Simulation summary

tetragonal MgIn2Te4 (space group #111) by HSE06 -> calculated minimum direct band gap 1.62 eV
orthorhombic LiBr·H2O (space group #51) by HSE06 -> calculated minimum direct band gap 5.90 eV
Li3CoF5 (space group P21) by HSE06 -> calculated minimum direct band gap 5.12 eV, density 3.41 g/cm³
monoclinic TiO(SeO4) (space group #15) by HSE06 -> calculated minimum direct band gap 4.41 eV
monoclinic Li3Cu2SbO6 (space group #12) by r²SCAN -> calculated minimum direct band gap 1.51 eV
tetragonal Ag2ZnTiS4 (space group #82) by r²SCAN+rVV10 -> calculated minimum direct band gap 1.74 eV
orthorhombic BaHfS3 (space group #62) by HSE06 -> calculated minimum direct band gap 1.67 eV
monoclinic TbInTa2O8 (space group #3) by PBEsol (remark: 4f levels left out) -> calculated minimum direct band gap 3.62 eV
MgIn2Se4 (space group R-3m) by HSE06 -> calculated minimum direct band gap 1.28 eV
CsTlSn2Te4 (space group I222) by HSE06 -> calculated minimum direct band gap 0.99 eV
triclinic LiSb3O4Br2 (space group #1) by HSE06 -> calculated minimum direct band gap 3.61 eV
Na2PbSeBr2 (space group I4/mmm) by HSE06 -> calculated minimum direct band gap 1.50 eV